tetragonal AcFeCoB<sub>2</sub> (I-4m2) by r2SCAN → ⟨q<sub>Bader</sub>⟩(Ac) 1.64 e, ⟨q<sub>Bader</sub>⟩(Fe) 0.02 e, ⟨q<sub>Bader</sub>⟩(Co) -0.18 e, ⟨q<sub>Bader</sub>⟩(B) -0.74 e
orthorhombic MoNiRh<sub>2</sub> (Pmmn) by r2SCAN → (ρλ)_max (worst transport axis) 19.8 ×10⁻¹⁶ Ω m²
tetragonal Ni<sub>9</sub>Ge<sub>2</sub>As (P4/mmm) by r2SCAN → real part of the dielectric function at 633 nm -17, ε″(633 nm) 28
orthorhombic BaCr<sub>2</sub>O<sub>4</sub> (Pmmn) by r²SCAN+U shifted to the HSE06 gap → index of refraction along a at a wavelength of 589 nm 2.08, refractive index at 589 nm for light polarized along b 2.05, refractive index along the c axis at 589 nm 2.09